First-principles data

compound & space group & case & method & electron affinity [eV] & expt. \\
\hline
wurtzite aluminum arsenide(11$\bar{2}$0) slab & P6$_3$mc & 12.0 Å thick film & PBE0@PBE & 3.3 & AlAs (zincblende, F-43m): electron affinity = 3.5 eV (298 K) \\
Hg$_2$Te$_3$Zn(010) slab & Imm2 & 13.8 Å thick film & HSEsol & 4.4 & - \\
ordered In$_{0.4}$Ga$_{0.6}$P(100) slab & Imm2 & 4.0 Å thick film & PBE0@PBE & 3.2 & - \\
B$_2$NP(11$\bar{2}$0) slab & R3m & 8.7 Å thick film & GGA-PBE & 4.6 & - \\